Calculated properties

Calculations on Mn2FeV3(PO4)6 [P1] with r2SCAN+U yield a gap slope with pressure of -5.8 meV/GPa, a calculated gap slope with log volume of 0.84 eV, a calculated least direct gap slope with log volume of 0.87 eV, a log moment slope with log volume of 0.16 and a hydrostatic bulk modulus of 144 GPa.
Calculations on the lithium manganese chloride LiMnCl3 [R-3] with r2SCAN+U shifted to the HSE06 gap yield a refractive index at long wavelengths of 1.77, an electronic permittivity of 3.13, a refractive index at 589 nm of 1.80, a birefringence at long wavelengths of 0.007, a birefringence at 589 nm of 0.007 and a Abbe number of 43.
Calculations on the cesium lead zinc sulfide Cs2PbZn2S4 [C2/m] with r2SCAN+rVV10 shifted to the HSE06 gap yield a calculated onset above band gap of 0.77 eV, an onset of direct absorption at 10 per μm of 3.83 eV, a direct absorption at 589 nm of 0.00 per μm and an efficiency of an ideal solar cell 0.5 μm thick by direct absorption of 3.5 %.
Calculations on CaNiBN [P4/nmm] with DFT (r2SCAN) yield an interband ε2 (0.5 eV) of 6.1, an interband ε2 (0.75 eV) of 1.6, an interband ε2 (1 eV) of 4.6, an interband ε2 (1.25 eV) of 7.2, an interband ε2 (1.5 eV) of 11 and an interband ε2 (2 eV) of 12.